First-principles data

At the DFT-r2SCAN level, AlV4C3 MAX phase (space group No. 194) shows a density of 5.33 g/cm³, an energy above competing phases of 13 meV/atom, a cohesive energy of 6.25 eV/atom and a states at Fermi level of 0.39 per eV per atom. In the lab, it shows a density of 5.16 g/cm³ (theoretical density from lattice parameters).
According to r2SCAN+rVV10, NiTaTe5 (space group No. 63) has a density of 7.80 g/cm³, an energy above competing phases of -21 meV/atom, a cohesive energy of 4.01 eV/atom and a states at Fermi level of 0.27 per eV per atom.
At the DFT-r2SCAN level, SrScGe (space group I4/mmm) (no spin) shows a density of 4.15 g/cm³, a cohesive energy of 3.93 eV/atom and a states at Fermi level of 0.268 per eV per atom.
At the HSE06+D3 level, Ho2S3 (space group Pnma) shows a density of 7.02 g/cm³ and an energy above competing phases of -63 meV/atom. Experimentally, Ho2S3 (monoclinic, P21/m) has a density of 5.92 g/cm³.
At the DFT-r2SCAN level, CdAg2SiTe3Se (space group No. 1) shows a density of 5.65 g/cm³, an energy above competing phases of 28 meV/atom and a cohesive energy of 2.88 eV/atom.
According to DFT-r2SCAN, Cu2Si (space group No. 189) has a density of 7.13 g/cm³, an energy above competing phases of 96 meV/atom, a cohesive energy of 4.12 eV/atom and a states at Fermi level of 0.22 per eV per atom.
At the DFT-r2SCAN level, AuPd (space group No. 166) shows a density of 15.56 g/cm³, an energy above competing phases of 37 meV/atom, a cohesive energy of 3.84 eV/atom and a states at Fermi level of 0.57 per eV per atom.
At the DFT-r2SCAN level, KCu4S3 (space group P4/mmm) shows a density of 4.68 g/cm³, an energy above competing phases of 3 meV/atom, a cohesive energy of 3.68 eV/atom and a states at Fermi level of 0.42 per eV per atom. Measurements on it find a density of 4.565 g/cm³ (tetragonal, X-ray density).
At the DFT-r2SCAN level, Ir2Ti2La (space group No. 139) shows a density of 10.26 g/cm³, an energy above competing phases of -53 meV/atom, a cohesive energy of 6.39 eV/atom and a states at Fermi level of 0.96 per eV per atom.
According to DFT-r2SCAN, Fe3W2Si (space group No. 194) has a density of 12.38 g/cm³, an energy above competing phases of -11 meV/atom, a cohesive energy of 5.93 eV/atom and a states at Fermi level of 0.52 per eV per atom.
According to DFT-r2SCAN, Mn3Fe2 (space group R-3m) has a density of 6.80 g/cm³, an energy above competing phases of 157 meV/atom, a cohesive energy of 3.65 eV/atom and a states at Fermi level of 0.74 per eV per atom.
At the DFT-r2SCAN level, AgLi3F6 (space group No. 146) shows a density of 3.87 g/cm³, an energy above competing phases of 40 meV/atom and a cohesive energy of 3.65 eV/atom.